First-principles data

Formula  System  Method  Remark  Result
2H-WS2 (P63/mmc) with Mn on 4.17% of the W sites (7.7×10²⁰ cm⁻³)  bulk layered crystal, periodic array of neutral dopants, at the undoped r2SCAN+rVV10 lattice, a competing form, site symmetry -6m2  r2SCAN+rVV10  not checked against measurements  energy relative to the lowest-energy form with site symmetry mm2 0.09 eV; average first-shell distance around manganese 2.326 angstrom; displacement Δr of Mn relative to the host lattice site 0.00 angstrom; spin magnetic moment per dopant atom 1 μB
ruthenium-doped 2H-WS2 (P63/mmc) at a doping level of 7.7×10²⁰ atoms/cm³ (4.17% W-site substitution)  bulk layered crystal, periodic array of neutral dopants, at the undoped r2SCAN+rVV10 lattice, second-lowest competing form, site symmetry m  r2SCAN+rVV10  not checked against measurements  energy relative to the lowest-energy form with site symmetry mm2 0.33 eV; average first-shell distance around ruthenium 2.459 angstrom; shortest Ru nearest-neighbor distance 2.309 angstrom; longest Ru nearest-neighbor bond length 3.036 angstrom; displacement Δr of Ru relative to the host lattice site 0.28 angstrom
2H-WS2 (P63/mmc) with Tc on 4.17% of the W sites (7.7×10²⁰ cm⁻³)  bulk layered crystal, periodic array of neutral dopants, at the undoped r2SCAN+rVV10 lattice, a competing form, site symmetry -6m2  r2SCAN+rVV10  not checked against measurements  energy relative to the lowest-energy form with site symmetry mm2 0.09 eV; average first-shell distance around technetium 2.391 angstrom; displacement Δr of Tc relative to the host lattice site 0.00 angstrom; spin magnetic moment per dopant atom 0.62 μB